DFT results

SiH3 adsorbed on Mo(110) precovered with 2.3 (Cp) per nm², 1.75 nm² cell | r2SCAN+rVV10//rev-vdW-DF2 (remark: the same calculation in rev-vdW-DF2 missed its lab check on clean surfaces; the clean surface's cell may differ in width) | adsorption energy penalty vs. the clean surface (positive = weaker binding) -0.14 eV
IrF6 adsorbed on Si-terminated IrSi(011) (axes b < a < c) precovered with 7.6 CH3 per nm², 1.57 nm² cell | rev-vdW-DF2 (remark: this method missed its lab check on clean surfaces; the layer rearranges into a higher form than its reference, and a lower one may exist; it may split as it lands) | adsorption energy penalty vs. the clean surface (positive = weaker binding) 1.42 eV
SiCl4 adsorbed on the CH2CHCH2-precovered (3.4 nm⁻²), Co/Si-terminated CoSi(100) surface, 1.17 nm² cell | rev-vdW-DF2 (remark: this method missed its lab check on clean surfaces; it binds differently on the clean surface) | adsorption energy penalty vs. the clean surface (positive = weaker binding) 0.26 eV
Ru(chd) adsorbed on Ru(10-15) precovered with 13.3 O per nm², 1.35 nm² cell, chd: 1,3-cyclohexadiene | r2SCAN+rVV10//rev-vdW-DF2 (remark: the same calculation in rev-vdW-DF2 missed its lab check on clean surfaces; the layer rearranges into a higher form than its reference, and a lower one may exist; the search may have missed a lower arrangement of the layer; it binds differently on the clean surface) | adsorption energy penalty vs. the clean surface (positive = weaker binding) 1.65 eV
Si2H6 adsorbed on Ni/Si-terminated NiSi(111) precovered with 6.9 Cl per nm², 1.16 nm² cell | optB88-vdW//rev-vdW-DF2 (remark: the same calculation in rev-vdW-DF2 missed its lab check on clean surfaces; an adsorbed state may be short-lived; it binds differently on the clean surface) | adsorption energy penalty vs. the clean surface (positive = weaker binding) -0.18 eV
COOH adsorbed on Rh(211) precovered with 1.7 acac per nm², 1.78 nm² cell, acac: acetylacetonate | optB88-vdW//rev-vdW-DF2 (remark: the same calculation in rev-vdW-DF2 missed its lab check on clean surfaces; the clean surface's cell may differ in width) | adsorption energy penalty vs. the clean surface (positive = weaker binding) -0.32 eV
MoBr4(ads) on Si-terminated t-MoSi2(112) (Br precoverage = 6.5 nm⁻²), 1.24 nm² cell | RPBE//rev-vdW-DF2 (remark: the same calculation in rev-vdW-DF2 missed its lab check on clean surfaces; the surface itself rearranges; it may split as it lands; the layer has a lower arrangement that the search missed; it binds differently on the clean surface) | adsorption energy penalty vs. the clean surface (positive = weaker binding) 1.63 eV
AlH(CH3)2 adsorbed on Al/Ni-terminated NiAl(110) precovered with 3.7 (Cp) per nm², 1.64 nm² cell | r2SCAN+rVV10//rev-vdW-DF2 (remark: the same calculation in rev-vdW-DF2 missed its lab check on clean surfaces; the layer rearranges into a higher form than its reference, and a lower one may exist; the clean surface's cell may differ in width) | adsorption energy penalty vs. the clean surface (positive = weaker binding) 0.59 eV
MoF5/Si-terminated Mo3Si(110) with an H precoverage of 14.8 nm⁻², 1.35 nm² cell | optB88-vdW//rev-vdW-DF2 (remark: the same calculation in rev-vdW-DF2 missed its lab check on clean surfaces; the layer rearranges into a higher form than its reference, and a lower one may exist; it may split as it lands; an adsorbed state may be short-lived) | adsorption energy penalty vs. the clean surface (positive = weaker binding) 0.31 eV
atomic H adsorbed on Ir(211) precovered with 1.6 hfac per nm², 1.82 nm² cell, hfac: hexafluoroacetylacetonate | optB88-vdW//rev-vdW-DF2 (remark: the same calculation in rev-vdW-DF2 missed its lab check on clean surfaces; the clean surface's cell may differ in width) | adsorption energy penalty vs. the clean surface (positive = weaker binding) 0.03 eV
SiHCl3 adsorbed on Si-terminated MnP-structured RhSi(011) (b < a < c) precovered with 12.6 Si nm⁻², 1.58 nm² cell | r2SCAN+rVV10//rev-vdW-DF2 (remark: the same calculation in rev-vdW-DF2 missed its lab check on clean surfaces; the search may have missed a lower arrangement of the layer; it binds differently on the clean surface) | adsorption energy penalty vs. the clean surface (positive = weaker binding) 0.11 eV
adsorbed SiHI2 on the silicon-terminated (10-12) surface of NbSi2 already bearing 7.8 CH3O per square nanometer, 1.53 nm² cell | optB88-vdW//rev-vdW-DF2 (remark: the same calculation in rev-vdW-DF2 missed its lab check on clean surfaces; the surface itself rearranges; includes a transfer of charge that depends on the cell, and is probably overstated; an adsorbed state may be short-lived; it binds differently on the clean surface) | adsorption energy penalty vs. the clean surface (positive = weaker binding) 1.19 eV